First-principles data

Formula, Symmetry, Method, Result
CuNi3Se4, P-4m2, r2SCAN meta-GGA, d ln M/d ln V 6.21; bulk modulus of elasticity 78.0 GPa
Al11 La1 Mn1, C2/m, r2SCAN meta-GGA, d ln M/d ln V 1.62; bulk modulus of elasticity 82.1 GPa
Ir2 Nb1 W1, P4/mmm, r2SCAN meta-GGA, mean atomic volume 15.3 Å^3/atom
Mg3Pd2AuIn3, P-62m, r2SCAN meta-GGA, energy width ΔE of the hyperbolic window 0.00 eV; avg. Im ε_inter for λ from 800 to 2500 nm 52